| crystal | system | functional | remark | minimum N-La distance between adsorbate N and surface La [Å] | minimum N-O distance between adsorbate N and surface O [Å] |
|---|---|---|---|---|---|
| atomic N adsorbed on hydroxylated hexagonal La2O3(0001), with 10.0 OH per nm² | surface concentration 0.83E14 cm-2 | r2SCAN+rVV10 | one of several forms of this termination; the surface is metastable, as it has a lower form; a bond of the surface opens | 2.53 | 1.33 |